Calculated properties

gaseous La(iPr-fmd)⁻, doublet, anion of: (N,N'-diisopropylformamidinato)lanthanum by ωB97X-D3(BJ) → net atomic charge of lanthanum in the Hirshfeld scheme -0.48 e, Hirshfeld charge on the N,N'-diisopropylformamidinato ligand -0.52 e, Hirshfeld spin density on La 0.86, Hirshfeld spin population on the N,N'-diisopropylformamidinato ligand 0.14
the reaction MoO2Cl2(g) + 1/2 chd(g) → Mo(s) + 1/3 C6H6(g) + CO2(g) + 2 HCl(g), chd: 1,3-cyclohexadiene by ωB97M-V with measured sublimation enthalpies (remark: this method missed its lab check) → Δ_rH(298 K) -0.48 eV
wurtzite Al0.75Sc0.25N with Mg on 12.5% of the cation sites and compensating vacancies on 4.17% of the N sites, stress-free, one quasi-random Al30Sc12Mg6N46 cell by r2SCAN → low-frequency dielectric constant for E ⊥ c, clamped cell 9.38, κ_33 (static, fixed strain) 13.34
host In-O bond close to the interface of an amorphous Al2O3 film on amorphous In3GaZn2O8, 1.7 Å into the amorphous In3GaZn2O8 from interface 1, total charge 0, reaction: among the atoms of In-O + HF, a step that breaks In-O, Zn-O, O-Al and O-H and forms Ga-F, In-O, In-O and O-H by HISS + transition-state theory with a kT/h prefactor (remark: one path at one site in one model; a more direct path may be much lower; not checked against measurements) → log10 of the ZPE-corrected forward rate constant in s⁻¹ at 125 °C 6.2, log10 of the ZPE-corrected forward rate constant in s⁻¹ at 400 °C 9.2, zero-point-corrected log10 of the reverse reaction rate in s⁻¹ at 125 °C -6.3, zero-point-corrected log10 of the reverse reaction rate in s⁻¹ at 400 °C 1.8
Cl-Si(100) surface (2×1, 1 Cl on each dimer atom), etch step (*Si)2(*SiCl)SiCl + HCl(g) → (*Si)(*SiCl)SiCl2 + *SiH (HCl breaking the Si-Si back bond; biaxially strained by +2%), in-plane cell area of 1.23 nm² by r2SCAN+rVV10 → length of the newly formed Si–Cl bond in the product 2.06 angstrom, length of the newly formed Si–H bond in the product 1.49 angstrom
amorphous mixed oxide of indium, gallium and zinc in the atomic proportions 2:2:1, In atom (with a share of the trapped electrons; neighbours O at 2.16, 2.17, 2.26 and 2.27 Å; nearest metal In at 2.79 Å; 3.98 Å from the defect) at interstitial H (charge -1; as a hydroxyl; nearest metals Zn at 2.4 Å, Zn at 2.5 Å, In at 2.8 Å, In at 2.9 Å and In at 2.9 Å) by r2SCAN (remark: not checked against measurements; a learned potential made the glass; metals trap two of the electrons, and in HSE06 such forms are almost never as stable as charge +1; includes a lasting rearrangement of the glass; without the cell's charged background, about 0.2 eV higher per unit of positive charge; with the core hole its sign may differ) → ΔE_B(In 1s, initial state) with respect to the pristine-film In average 0.12 eV, ΔE_B(In 1s, initial state) with respect to the same site in the defect-free cell -0.20 eV
Ga2O3 in the amorphous phase, O atom (bonded to 3 Ga at 1.90 to 1.93 Å) (the lower in coupling of 2 such), no defects, quench #2 by r2SCAN (remark: such values missed their lab check; a learned potential made the glass) → ¹⁷O QCC (C_Q) 5.79 MHz, quadrupolar asymmetry 0.48
clean Ir(111) surface, N atom (in C6H18N3Si; bonded to 2 C and Si, and to Ir of the surface; one of 2 alike) of reacted SiH(NMe2)3 (split into C6H18N3Si (on Ir) and H (on Ir)), areal coverage of 0.98 per square nanometer by PBEsol ΔSCF on r2SCAN+rVV10 geometries (remark: its lab check passed, but had no case like this; other products may be lower) → nitrogen 1s electron binding energy below the Fermi level after calibration against a single experimental peak 399.27 eV
amorphous SiO2 with 4.1 OH per nm², reaction O-[C3H9Si]* + MoO2Br2 → O-MoOBr2(O[C3H9Si])* at a full inhibitor layer of (dimethylamino)trimethylsilane (bound by SiMe3(NMe2) + H* → SiC3H9* + C2H7N; 2.8 per nm²), 1.45 nm² cell, gas at 10 Pa by transition-state theory on optB88-vdW//r2SCAN+rVV10 (remark: not checked against measurements; one patch of a glass that a learned potential made; the slab has a lower form; with estimated vibrations) → log10 k_fwd (k_fwd in s⁻¹, adsorbed reactant) at 400 °C 0.0
amorphous indium zinc oxide (1:3 In:Zn) with one O replaced by N, oxygen position formerly bound to one zinc (2.02 Å) and three indium atoms (2.11, 2.11, 2.45 Å) by HSE06 (relaxed in HSE06) (remark: a learned potential made the glass; not checked against measurements, and a related check on crystals missed; one site in one model) → O vacancy filling energy relative to ½N2 (q = 0 empty, q = -1 filled, E_F at the CBM, negative if exothermic) 0.87 eV, O vacancy filling energy relative to ½N2 (q = +2 empty, q = -1 filled, E_F at the CBM, negative if exothermic) 1.74 eV
short-circuited SrMoO3/KNbO3/SrMoO3 (001) capacitor with a tetragonal P4mm film and MoO2-terminated electrodes, thickness 17 cation planes, terminated by KO, SrMoO3 in the cubic perovskite structure strained to match the ferroelectric, abrupt junctions, single-domain state by spin-polarized r2SCAN+rVV10 on geometries relaxed without spin (remark: the same calculation in HSE06 missed its lab check; sensitive to the k-mesh; carriers spilled into the film in r2SCAN+rVV10, so barriers and fields reflect a pinned band edge, not the interface) → n-type SBH (polarization away from the interface) 0.06 eV, electron barrier Φ_e at the interface with positive bound polarization charge -0.46 eV, Schottky barrier for holes Φ_Bp (P away from the contact) 1.92 eV, depth of the valence-band maximum below the electrode Fermi level (P toward the interface) 2.43 eV
NiSi in #62, freestanding 0.77-nm-thick (100)-oriented thin film, 12-atomic-layer slab, Si-terminated on both sides, unrelaxed spacing of 0.87 Å to the subsurface Ni layer, ordered O adlayer of 5.4 atoms/nm² on the top surface by RPBE on rescaled r2SCAN geometries (remark: not checked against measurements) → adsorption energy per O atom relative to ½ O2 (negative = bound, no ZPE) -2.80 eV
amorphous InGaZnO4 (cooled at 270 K/ps), O atom (bonded to 1 In, 2 Ga and 1 Zn; 3.36 Å from the defect) at interstitial H (charge +1; as a hydroxyl; nearest metals Ga at 2.4 Å, Zn at 2.5 Å, Zn at 2.6 Å, In at 2.9 Å and Zn at 2.9 Å) by LAK on r2SCAN geometries (remark: such values missed their lab check; a learned potential made the glass; includes a lasting rearrangement of the glass) → ¹⁷O QCC (C_Q) 1.54 MHz
beta-Si3N4, C_i, μ_tot(q = -1) = 1 μB, μ_tot(q = -2) = 0 μB, q = -1 in a metastable atomic configuration by r2SCAN (remark: such energies were too low in their lab check) → classical (Franck-Condon) emission energy for radiative electron capture at charge -1 1.28 eV, vertical electron photoionization energy of the defect in charge state -2 3.92 eV, vertical luminescence energy for valence-band hole capture, initial defect charge -2 1.07 eV, vertical optical ionization energy, hole to the valence band, initial charge state -1 3.71 eV
gas-phase dissociative ionization e⁻ + PH2(OiPr) → PH2⁺ + OiPr + 2 e⁻ by CCSD(T)//ωB97X-D3(BJ) (remark: not checked against measurements) → thermodynamic energy threshold E_thr at 0 K 13.23 eV
fluorinated bixbyite In2O3(111), with 3.4 bridging F per nm², after adsorbing 1.1 HF per nm², 1.78 nm² cell by r2SCAN+rVV10 (remark: a rebuilt layer, which a real surface needn't reach; from a provisional projection) → average ICOHP of the H-O bonds for added H coordinated to 1 O -9.21 eV, mean ICOBI per H–O bond, added H with 1 O neighbours 0.75
4H-SiC, V_Si–V_Si complex, kk configuration on Si sites, total magnetic moment 2 μ_B for q = 0 and 3 μ_B for q = -1 by HISS + one-dimensional multiphonon theory with HSE06 coupling (remark: the same atoms are lower as another defect; the spin is unsure; may be a broken-symmetry spin state; from an extrapolated curve; other routes probably dominate; such values missed their lab check badly, and real capture can be far faster) → σ_p (direct multiphonon, 300 K, q = -1) 1.5e-23 cm²
clean Cu(111) surface, reaction 2 CH3S* → (CH3S)2 at a full inhibitor layer of methanethiol (bound by MeSH → CH3S* + ½ H2; 6.1 per nm²), supercell area of 1.48 nm² by rev-vdW-DF2//r2SCAN+rVV10 (remark: r2SCAN+rVV10 missed its lab check on layers' densities and losses) → activation energy barrier 1.50 eV, reaction energy to the adsorbed products 1.48 eV, reaction energy to the separated products 2.26 eV, byproduct desorption energy, E_des 0.77 eV
Nb in #229, pure shear stress on the (123) plane in the [-1-11] direction by RPBE → shear stress (true) at 1.4% applied shear strain 0.39 GPa, shear stress (true) at 3.5% applied shear strain 0.73 GPa, shear stress (true) at 7% applied shear strain 1.93 GPa, shear stress (true) at 10.5% applied shear strain 3.45 GPa, shear stress (true) at 14% applied shear strain 4.80 GPa, shear stress (true) at 17.5% applied shear strain 5.73 GPa
aqueous-phase scission of the gallium–arsenic bond in Ga(OH)2(H2O)-AsH2 (a molecular model for GaAs) by H3PO4, no further explicit waters, etchant at 1 mol/L, a path on which the metal first binds the new group by LC-ωPBE-D3(BJ)/SMD//B3LYP-D4 (remark: this method missed its lab check; includes the metal's uptake of water; the metal may hold too few waters) → relative Gibbs energy of the pre-reactive complex (25 °C, separated reactants as zero) -32.7 kJ/mol, Gibbs free energy change at 25 °C from the separated reactants to transition state 1 (Ga-O bond-forming step) 1.4 kJ/mol, relative Gibbs energy of intermediate 1 (bond intact, new group other than H2O on the metal center, 25 °C, separated reactants = 0) -50.9 kJ/mol, ΔG(TS2, 3 H transfers) vs. separated reactants at 25 °C 6.5 kJ/mol, relative Gibbs energy ΔG of INT2 (bond uncleaved, incoming non-water group bound to the metal, 25 °C, separated reactants as zero) -39.9 kJ/mol, ΔG of the product complex vs. separated reactants (25 °C) -26.4 kJ/mol
single selenium atom on a suspended graphene membrane with one six-membered ring removed and the 6 pore-rim atoms replaced by nitrogen, at its deepest site by r2SCAN+rVV10 → guest–midplane distance 0.00 angstrom, q_Bader(Se) 0.87 e, magnetic moment in the PAW sphere of Se 0.02 μB, d_min(guest Se–sheet N) 1.99 angstrom, largest atomic shift in the 2D host lattice 0.09 angstrom
loss of Br⁻ from InBr3(CO) on gas-phase electron attachment to leave neutral InBr2(CO) by ωB97M-V//ωB97X-D3(BJ) (remark: not checked against measurements) → thermodynamic energy threshold E_thr at 0 K 0.00 eV
gas-phase dissociative ionization e⁻ + AlH2(tBu) → AlH(tBu) + H⁺ + 2 e⁻ by PBE0-D3(BJ)//ωB97X-D3(BJ) (remark: not checked against measurements) → thermodynamic energy threshold E_thr at 0 K 16.98 eV
freestanding (100) film of orthorhombic TiO2 (brookite, space group Pbca) with a thickness of 6 cation layers, reference cell for hkl: 9.2 × 5.4 × 5.1 Å, adsorbate loading per face: 1 H2O per 28 Å² by r2SCAN+rVV10 (remark: not checked against measurements; sensitive to the arrangement of H) → size of the vacuum-level shift from one face to the other 0.00 eV, Δ(E_vac − E_VBM) relative to the bare film (bulk VBM, mean of the two faces) -0.57 eV
the gas-phase ion-pair formation e⁻ + SnF4(OMe2) → SnF4⁻ + Me2O⁺ + e⁻ by B2GP-PLYP-D3(BJ)//ωB97X-D3(BJ) (remark: not checked against measurements) → thermodynamic energy threshold E_thr at 0 K 8.30 eV
adsorbed CoH(PF3) on Al/Co-terminated CoAl(110) by rev-vdW-DF2 (remark: a ligand is bound by another atom than usual; the program warned about an electronic state; some starts fell apart, so it may be short-lived) → closest Co(ads)–Al(surf) contact 2.29 angstrom, minimum Co-Co bond length between adsorbate and surface 2.41 angstrom, closest P(ads)–Co(surf) contact 2.02 angstrom, closest H(ads)–Co(surf) contact 1.59 angstrom, longest F-P bond length in the adsorbate 1.69 angstrom, Co–F bond length in the adsorbate 2.13 angstrom
dissociative ionization of gas-phase RhF6 by electron impact to give RhF5⁺ + F + 2e⁻ by PBE0-D3(BJ)//ωB97X-D3(BJ) (remark: not checked against measurements) → thermodynamic energy threshold E_thr at 0 K 14.52 eV
short-circuited SrRuO3/PbTiO3/SrRuO3 (001) capacitor with a tetragonal P4mm film and RuO2-terminated electrodes, 17 cation planes thick, ending in PbO, cubic perovskite SrRuO3 strained to fit the film, abrupt single-domain model, with Ba in place of all the outermost cations at its top interface, polarized toward the top interface, at the interface that the polarization points away from by r2SCAN+rVV10 (remark: not checked against measurements) → areal density of O(film)–Ru(electrode) contacts 6.6 per nm², shortest distance from a film oxygen atom to an electrode ruthenium atom 1.96 angstrom, average length of interfacial contacts between O atoms of the film and Ru atoms of the electrode 1.96 angstrom, areal density of Pb(film)–Ru(electrode) contacts 26.6 per nm², shortest distance from a film lead atom to an electrode ruthenium atom 3.50 angstrom, average length of interfacial contacts between Pb atoms of the film and Ru atoms of the electrode 3.50 angstrom
gaseous Htriaz, name: 1,3-diisopropyltriazene by B2GP-PLYP-D3(BJ)//ωB97X-D3(BJ) (remark: not checked against measurements; the ion is at best metastable) → IP_ad (cation rearranges during geometry optimization) 7.42 eV
second transition state in the aqueous oxidation of the Si-H bond of Si(SiH3)2F-H (a cluster model of silicon) by HO2⁻, 3 further explicit waters, etchant at 1 mol/L, multistep oxidation; at this point: H-O forms, Si-H breaks, O-O breaks and H transfer by ωB97M-V/SMD//B3LYP-D4 (remark: probably too high, as this functional overestimates saddles with a long O-O bond) → Si–H(leaving group) Wiberg bond index 0.51, charge of the central Si in Knizia's intrinsic atomic orbital scheme 0.91 e, IAO-derived partial atomic charge on the H being displaced -0.13 e
amorphous oxide of In and Zn in the atomic ratio 1:5, O atom (bonded to 1 In and 3 Zn; 3.86 Å from the defect) at an O vacancy holding two H (charge +2; as one H on metal and a hydroxyl; the missing O was bonded to 3 In; nearest metals In at 2.1 Å, In at 2.2 Å, In at 2.9 Å, Zn at 3.5 Å and In at 3.6 Å) by HSE06 on r2SCAN geometries (remark: such values missed their lab check; a learned potential made the glass) → ¹⁷O QCC (C_Q) 1.57 MHz
ferroelectric orthorhombic HfO2, Ti_i, in the lowest-lying minimum on its diffusion path by HSE06 (remark: not checked against measurements) → relaxation volume at charge +4, Fermi level at the top of the valence band 25.1 Å^3, relaxation volume (charge state +4, electron reservoir at the CBM) 30.7 Å^3